compound	symmetry	system	theory	remark	ionization potential [eV]
francium potassium aluminum chloride Fr₂KAlCl₆	#225	(110) surface, 11.2 Å slab	DFT (PBEsol)	-	6.31
Zn2SnGeAs4	I-4	(100) surface, 11.5 Å film	DFT (PBEsol)	-	5.01
(001) Cs₂MoO₂S₂ surface	#15	4.4 Å slab	HSE06 hybrid DFT	-	5.89
(010) ordered Ge₀.₇₅Si₀.₂₅ surface	#25	6.5 Å layer with hydrogen surface passivation	HSE12s	-	4.86
barium sulfate (BaSO₄)	#62	(001) surface, 3.6 Å slab	r2SCAN+D3(BJ)-ATM	-	6.68
RbCuO2	Cmcm	(100) surface, 9.7 Å film	DFT-LDA	-	3.75
titanium ruthenium oxide TiRuO₃	#11	(110) surface, 10.8 Å slab	rev-vdW-DF2	-	5.09
(010) YTaN₂O surface	#26	18.4 Å slab	DFT (PBEsol)	-	5.20
ordered Hg₀.₅Zn₀.₅S	-	film, in (112̄0) orientation,, ≈8-Å-thick layer, indices in the ordered crystal's lattice basis	PBEsol+D3(BJ)	-	5.88
CaPS₃	-	neutral V_P center in a sheet, cell size N_atoms = 40	r2SCAN+D3(BJ)-ATM	doubtful	4.65
SrGaAlSe4	P4/nbm	(101) surface, 7.2 Å film	HSE12	-	6.49
Y6NiBr10	P-1	(010) surface, 8.1 Å film	HISS	-	4.28